Simulation summary

Ga4PN2As (Pmm2) by PBE => average distance from N to its 4 nearest neighbors 2.076 Å